RPBE//r2SCAN+rVV10 run on TiN(111), with a full layer of O in the places of the next N, and H on one O in three, carrying the product of O-H* + RuCpEt(CO)2 → O-RuEt(CO)2* + CpH, H2 adsorbed, surface cell area 0.93 nm² (remark: not checked against measurements; the precursor's own reaction is doubtful) finished: adsorption energy for molecular (undissociated) adsorption, negative if favorable = 0.03 eV
r2SCAN+rVV10 run on Cu2O(100) with a bridging-OH density of 5.6 nm⁻² (copper native-oxide model), holding the O-MoOF3* left when MoOF4 reacts with O-H* and releases HF, H2 adsorbed, surface cell area 1.43 nm² (remark: not checked against measurements; the precursor's own reaction is doubtful) finished: adsorption energy for molecular (undissociated) adsorption, negative if favorable = -0.10 eV